DFT results

- Cd2HgS2Te [I-4m2]: Stillinger-Weber (force field) (remark: without LO-TO splitting) maximum zone-center phonon frequency (no LO-TO splitting) 354 1/cm
- SrMgPd2Ga [I-4m2]: HSE06 mean atomic volume 21 Å^3/atom
- Al2As3B [P3m1], uniaxially strained by -1% along [0001]: HSEsol computed minimum vertical band gap 1.160 eV
- double perovskite Ba2O6ScTa [Fm-3m]: LDA mean atomic volume 13 Å^3/atom
- AgCu3Rh2 [P4/mmm]: SOGGA11 mean atomic volume 14 Å^3/atom
- CsBrCl2 [R-3m]: PBEsol static dielectric constant 8
- LaCu2Au [P4/mmm], on the lattice of LaPd2Au: r²SCAN computed bandgap energy 0.0 eV
- Pt4I5Br3 [P1]: PET-OMat-S (machine-learned potential) aggregate shear-wave velocity V_S 0.672 km/s, Debye temperature Θ_D from the average sound velocity 65.71 K